First-principles data

At the HSEsol level, ThMn2Si2 (I4/mmm) (spins parallel) shows a calculated band gap of 0.0 eV.

According to vdW-DF3-opt1, TaSn₂S₂Se₄ (Cm) has a volume of 25 Å³ per atom.

At the hybrid DFT (HSE06) level, Sr4Hf3O10 (I4/mmm) (at 15 GPa) shows a calculated band gap of 5.3 eV.

At the r2SCAN+D3(BJ) level, Ga₇N₃As₄ (R3m) shows a density of states within about 0.4 eV of the Fermi level of 0.057 states/eV per atom.